crystal  symmetry  theory  formation energy [eV/atom]  experiment
triclinic cupric tungstate  -  r2SCAN+rVV10  -1.83  formation enthalpy = -1105 kJ/mol (298 K)
Hf4GaC3  P3m1  DFT (r2SCAN)  -0.96  -
Na3Li3OS2  I-4m2  r2SCANh  -1.37  -
NaGdCu6O8  Pm-3  DFT (r2SCAN)  -1.30  -
RbWMoBr7  P1  r2SCAN+rVV10  -0.91  -
IrReO4  Cmmm  DFT (PBEsol)  -1.15  -
(NH4)2MoCl6  I4/mmm  r2SCAN+rVV10  -0.88  -
Rb2Pt  P63/mmc  DFT (r2SCAN)  0.00  -
Pm2O3  P-3m1  DFT (r2SCAN)  -3.69  -
Na2CdSe2  I-42d  r2SCAN+rVV10  -1.04  -
Zr4OsIr2Cl2  P-4m2  DFT (PBE)  -0.99  -
Co2Al3  P-3m1  DFT (r2SCAN)  -0.35  -
schafarzikite-type NiSb2O4  -  r2SCAN+U  -1.45  -
magnesium indium telluride  I-4  DFT (PBE)  -0.49  -
Ba2AlOsO6  Fm-3m  DFT (r2SCAN)  -2.55  -
Na4Ir5Pd3B8  P2  DFT (r2SCAN)  -0.31  -
TlScZrS6  C2/c  r2SCAN+rVV10  -1.33  -
MgFe2Cr3O8  R-3m  DFT (r2SCAN)  -2.26  -
Sm2MnSbO7  Imma  r2SCAN+U  -2.83  -
Ti5SnBS3  P63mc  DFT (PBE)  -1.10  -
Ti3W2C5  R-3m  DFT (r2SCAN)  -0.69  -
cubic BaOsO3  -  DFT (r2SCAN)  -1.90  -
Ta6OsSi2  I4/mcm  DFT (PBE)  -0.44  -
SrB8O7N4  P1  DFT (r2SCAN)  -2.19  -